[WC] monoclinic B₄AlSbAs₄ in Cm, No. 8: theoretical band-gap energy = 0.6 eV
[PBE] SrF2 in Pmc21: theoretical band-gap energy = 6.0 eV
[HSE06@PBE] 2H-AgGaO2 in P63/mmc: theoretical band-gap energy = 1.9 eV; vs expt.: AgGaO2 (α, delafossite, R-3m): band gap 2.38 eV
[PBE+D3(BJ)] hexagonal ordered Ta₀.₅Nb₀.₅STe in P6̄m2, No. 187, +3% biaxial strain in the (0001) plane: theoretical band-gap energy = 0.0 eV
[PBE] rhombohedral RhCo intermetallic in R3̄m, No. 166, +2.4% biaxial strain in the (11-20) plane: theoretical band-gap energy = 0.0 eV
[PBE+D3] BiSbSe3, sheet: theoretical band-gap energy = 0.7 eV
[PBE] orthorhombic ordered Nb₀.₅Ta₀.₅Si₂ in F222, No. 22: theoretical band-gap energy = 0.0 eV
[r2SCAN] tetragonal calcium lead zirconium oxide CaPbZr₂O₆ in I4̄2m, No. 121, on the lattice of SrPbZr2O6: theoretical band-gap energy = 3.8 eV